DFT results

| Crystal | Space group | Method | Depth of the other spin channel's band edge below the valence band maximum [eV] | Fully spin-polarised energy range at the bottom of the conduction band [eV] |
|---|---|---|---|---|
| (NH4)3KCu2Cl8·4H2O | P-4 | r2SCAN+U+rVV10 | 0.36 | 3.16 |
| Na$_3$TiP$_3$O$_9$N | P1, #1 | r2SCAN+U | 2.47 | 0.63 |